Crystal & Case & Theory & Remark & C 1s BE (vs. E_vac of the adsorbate-free surface, one-point calibration to experiment) [eV] \\
\hline
α-cristobalite SiO2 (101) with a trimethylsiloxy grafting density of 2.4 nm⁻² and a surface OH density of 2.4 nm⁻² & C atom (in a molecule with no bond to the surface; bonded to 2 H, C and Si) of intact adsorbed Si(nPr)(OMe)3, coverage 0.61 per nm² & HSE06 ΔSCF on r2SCAN+rVV10 geometries & its lab check passed, but had no case like this; one of several forms of this termination & 289.52 \\
hydroxylated α-Al2O3(0001) surface with 15.3 bridging OH groups per nm² & C atom (in C5H5Co; bonded to H, 2 C and Co; one of 5 alike) of the adsorbed product of the step O-H* + CoCp2 → O-Co(C5H5)* + CpH, coverage 0.73 per nm² & r2SCAN ΔSCF on r2SCAN+rVV10 geometries & its lab check passed, but had no case like this; the program warned about the relaxation's electronic state; the product may have lower forms & 288.38 \\